formula; space group; theory; shear modulus G [GPa]; E [GPa]
Ni₁₉FeO₂₀; P1̄; r2SCAN+U; 103; 266
CaY₄Sb₄Te; I4/mmm; DFT-PBEsol; 35; 88
Y₂Pt; Pnma; DFT (r2SCAN); 24; 66
DyUO₄; Fd3̄m; DFT (r2SCAN); 80; 212
ScRhO₃; P2₁/c; DFT (r2SCAN); 81; 215
CdZn2BeTe4; I-42m; r2SCAN+rVV10; 25; 64
LaAlWO6; P-31c; DFT (r2SCAN); 60; 159
Ba₃Cu₂O₅; Immm; DFT (r2SCAN); 47; 120